compound	symmetry	system	theory	cleavage energy [J/m²]
titanium molybdenum selenide (TiMoSe4)	No. 8	two-dimensional (2D) nanosheet, 3-layer-thick film	r²SCAN+D3(BJ)	0.49